Compound  Symmetry  Case  Functional  Remark  Result  experimental value
TiNbAu  P4/nmm  -  HSE06 hybrid DFT  -  electronic density of states near the Fermi level (within about 0.4 eV) 0.705 states/eV per atom  -
SrMg2Pt  R3m  -  DFT (PBEsol)  -  electronic density of states near the Fermi level (within about 0.4 eV) 0.562 states/eV per atom  -
Ag2In  Pnma  -  rev-vdW-DF2  doubtful: it includes the strain energy of another functional's geometry  ΔHf -0.02 eV per atom  -
Cu7Ag3  P4/mmm  (1 0 1)-oriented surface, thickness t = 8.4 Å  vdW-DF2  -  workfunction 4.75 eV  -
Ni3PtGe4  Pm  -  DFT-LDA  -  electronic density of states near the Fermi level (within about 0.4 eV) 0.338 states/eV per atom  -
BiZr6Sb  Pm-3  neutral bismuth on the antimony site, 32 atoms per supercell, pure elements as reference  r2SCAN meta-GGA  -  defect formation enthalpy ΔHf 0.80 eV  -
Ni4Pd3IrSi8  Cm  neutral hydrogen in an interstitial position, cell size N_atoms = 32  r2SCAN meta-GGA  -  electronic density of states near the Fermi level (within about 0.4 eV) 0.281 states/eV per atom  -
Ni6Nb2Ta5  -  (10-11)-oriented slab, ≈8-Å-thick layer with the outermost Nb substituted by Ti, indices in the ordered crystal's lattice basis  HSE06 hybrid DFT  -  total magnetic moment per atom 0.28 μB/atom  -
Co8MoTaTi2  Pmm2  zirconium-on-titanium substitution (next to 12 Co, 2 Ta and 2 Ti), sublattice concentration 1/4  DFT-LDA  -  electronic density of states near the Fermi level (within about 0.4 eV) 1.493 states/eV per atom; maximum site-projected spin moment 0.000 Bohr magnetons  -
ordered Hf0.8Ti0.2C  I4/m  (1 0 0)-oriented surface, thickness t = 10.8 Å  r2SCAN meta-GGA  -  workfunction 3.81 eV  -
Sn3Nb2S10  C2/m  -  HSE06+D3(BJ)  -  calculated lowest direct bandgap 0.584 eV  -
Mo3V5  P4/mmm  (1 1 0)-oriented surface, thickness t = 8.5 Å  r2SCAN meta-GGA  -  workfunction 4.68 eV  -
Ni2Cr  I4/mmm  (0 0 1)-oriented surface, thickness t = 16.0 Å  r2SCAN+rVV10  -  electronic density of states near the Fermi level (within about 0.2 eV) 1.172 states/eV per atom  -
ordered AlAs0.25Sb0.75  I-42m  -  DFT (PBEsol)  -  ΔHf -0.18 eV per atom  -
ZnPtBa  P63/mmc  (11-20)-oriented surface, thickness t = 6.6 Å  r2SCAN meta-GGA  -  workfunction 2.88 eV  -
RuCo3Eu2Si4  C222  -  r2SCAN meta-GGA  -  bulk modulus B0 108 GPa  -
Ga2ZnPt2  P4/mbm  -  optPBE-vdW  doubtful: it includes the strain energy of another functional's geometry  ΔHf -0.45 eV per atom  -
AlTlSe2  I4/mcm  -  r2SCAN+rVV10  -  Hill-averaged shear modulus GH 18.26 GPa; Hill Young's modulus EH 46.74 GPa; elastic stiffness coefficient c11 54.22 GPa; elastic stiffness coefficient c12 21.55 GPa; elastic stiffness coefficient c13 18.63 GPa; elastic stiffness coefficient c33 102.7 GPa  -
SnCdCu2S4  Fmm2  -  M08-SO  -  calculated VBM–CBM gap 3.37 eV  SnCdCu2S4 (tetragonal, I-42m): band gap = 1.38 eV
K2Hg2SO3Cl4  P21/m  neutral O vacancy (2-fold site), 24-atom cell, from the pure elements  SCAN+rVV10  doubtful: it includes the strain energy of another functional's geometry  defect formation enthalpy ΔHf 2.69 eV  -
PtFe3  Pm-3n  neutral iron vacancy, cell size N_atoms = 32  TASK  -  electronic density of states near the Fermi level (within about 0.4 eV) 0.496 states/eV per atom; spin polarisation near the Fermi level -50.13 %; net spin magnetisation per cell 73.75 Bohr magnetons; maximum site-projected spin moment 3.273 Bohr magnetons  -
Heusler TiPd2Al  Fm-3m  Hf substituting for Ti, 1 in 8  r2SCAN+D3(BJ)-ATM+SOC  -  substitution energy -0.22 eV  -
Ga2Zn2Ag7  Imm2  (0 1 0)-oriented surface, thickness t = 17.6 Å  r2SCAN meta-GGA  -  average nearest-neighbor distance 2.680 Å; vertical distance between the film's topmost and bottommost nuclei 16.35 Å; closest atom–atom distance 2.640 Å  -
Mn2LaB2  Fmmm  -  DFT (PBEsol)  -  calculated VBM–CBM gap 0.00 eV  -
rock salt CeO  -  -  r2SCAN+D3(BJ)  -  electronic density of states near the Fermi level (within about 0.2 eV) 0.963 states/eV per atom; avg. Fermi velocity vF 2.067 10⁵ m/s  -
Sn5NiY3  P-62m  (10-10)-oriented surface, thickness t = 6.6 Å  r2SCAN+rVV10  -  surface formation energy 0.73 J/m2  -
NiCr4V5  P4/mmm  (1 0 1)-oriented surface, thickness t = 5.7 Å  r2SCAN meta-GGA  -  surface formation energy 3.28 J/m2  -
Nb2Pb2BaO8  R3m  -  HSE06 hybrid DFT  -  ΔHf -2.35 eV per atom  -
InBi3Sb2Te9  -  hafnium-on-antimony substitution (site 2 of 2) in a sheet, sublattice concentration 1/4  DFT (PBEsol)  doubtful  workfunction 4.55 eV  -
MgInBr3  Pnma  (010) surface, 7.8 Å film  HSE06 hybrid DFT  -  ionisation energy 6.78 eV  -
InPd12Sb3  P4/mmm  silicon-on-antimony substitution (site 1 of 2), sublattice concentration 1/6  r2SCAN meta-GGA  -  electronic density of states near the Fermi level (within about 0.4 eV) 0.382 states/eV per atom  -
gamma-Nb4N3  -  cerium-on-niobium substitution (4-fold site), Ce doping level: 12.5%  r2SCAN meta-GGA  -  a 4.440 Å; c 8.946 Å; average distance from the dopant site to its 4 nearest neighbors 2.351 Å; volume change per atom 5.942 %  -